First-principles data

1. a-InGaZnO4 model prepared by cooling at 270 K/ps, O atom (neighbours Ga at 1.79 Å (which has 4 O), Ga at 1.88 Å (5 O), Zn at 2.01 Å (5 O)), 1 eV broadening applied, energies calibrated with the experimental ZnO peak, for defect-free quenched realization 4 after reorganising to a lower-energy structure: r²SCAN with half a core hole (remark: not checked against measurements; a learned potential made the glass) O K-edge XAS peak cross-section (1st of 2 peaks) 1.39 Mb, O K-edge absorption cross section at the 2nd of 2 peaks 0.80 Mb